DFT results

tetragonal MgZrGa$_2$ [P4/mmm] | hybrid DFT (HSE06) | DOS near E$_F$ (about ±0.4 eV): 0.258 states/eV per atom
Ca3Zn2Ga9 [C2/m], Ba substituting for Ca (12-fold site), 1 in 6 | optB88-vdW | DOS near E$_F$ (about ±0.4 eV): 0.348 states/eV per atom
tetragonal Mg$_4$AuCu [I422], neutral Au vacancy ($\mathrm{V_{Au}}$), 48 atoms per supercell | SOGGA | DOS near E$_F$ (about ±0.4 eV): 0.374 states/eV per atom
Mg2Pd9In [P4/mmm] | hybrid DFT (HSE06) | DOS near E$_F$ (about ±0.4 eV): 0.611 states/eV per atom
tetragonal ScTiNi$_4$Al$_2$ [P4/mmm], Ta-for-Ti substitution ($\mathrm{Ta_{Ti}}$), 1 out of 4 | BEEF-vdW | DOS near E$_F$ (about ±0.4 eV): 0.698 states/eV per atom
monoclinic NbVS$_5$ [P2$_1$/m] | HSE06+D3(BJ) | DOS near E$_F$ (about ±0.4 eV): 0.186 states/eV per atom
tetragonal ZrFe$_4$P$_2$ [P4$_2$/mnm] | DFT (r2SCAN) | DOS near E$_F$ (about ±0.4 eV): 0.587 states/eV per atom | electron spin polarization in an energy window around E$_F$: -35.86 % | largest on-site spin moment: 2.504 μ_B
tetragonal Ti$_2$ZnGa [P4/mmm] | r2SCAN+SOC | DOS near E$_F$ (about ±0.4 eV): 0.790 states/eV per atom
orthorhombic Nb$_2$B$_3$ [Cmcm], Zr-for-Nb substitution ($\mathrm{Zr_{Nb}}$) (7-fold site), 12.5% Zr doping | DFT (r2SCAN) | DOS near E$_F$ (about ±0.4 eV): 0.271 states/eV per atom
tetragonal CuFeSe$_2$ [P$\bar{4}$2m], neutral Cu vacancy ($\mathrm{V_{Cu}}$) (6-fold site), 32 atoms per supercell | DFT (PBEsol) | DOS near E$_F$ (about ±0.4 eV): 0.425 states/eV per atom | total magnetization of the cell: 0.000 μ_B | largest on-site spin moment: 2.815 μ_B
K2NiF4-type Sr$_2$RuO$_4$, N-for-O substitution ($\mathrm{N_{O}}$) (next to 1 Ru), 1 out of 20 | N12 | DOS near E$_F$ (about ±0.4 eV): 0.564 states/eV per atom
Pt6PdNi8 [C2/m] | HISS (remark: doubtful: the cells may be in different spin or electronic states, so their differences needn't come from the stated change) | DOS near E$_F$ (about ±0.4 eV): 0.338 states/eV per atom | electron spin polarization in an energy window around E$_F$: -25.62 % | largest on-site spin moment: 1.411 μ_B
tetragonal VAu [P4/nmm], neutral C in an interstitial position ($\mathrm{C_{i}}$), 32 atoms per supercell | DFT (r2SCAN) | DOS near E$_F$ (about ±0.4 eV): 0.652 states/eV per atom | electron spin polarization in an energy window around E$_F$: 13.43 % | total magnetization of the cell: 14.6 μ_B | largest on-site spin moment: 0.910 μ_B
trigonal RuGa$_2$Al$_6$ [P31m] | vdW-DF-cx | DOS near E$_F$ (about ±0.4 eV): 0.288 states/eV per atom
Sr2IrNiO6 [I4/m] | DFT (PBEsol) (remark: doubtful: the moment doesn't fit the electron count, so bands are partly filled on this k-mesh) | DOS near E$_F$ (about ±0.4 eV): 0.534 states/eV per atom | electron spin polarization in an energy window around E$_F$: -0.98 % | largest on-site spin moment: 1.668 μ_B
monoclinic Ni$_8$CuSn$_2$Sb [Cm], neutral Cu vacancy ($\mathrm{V_{Cu}}$), 48 atoms per supercell | DFT (PBEsol) | DOS near E$_F$ (about ±0.4 eV): 0.826 states/eV per atom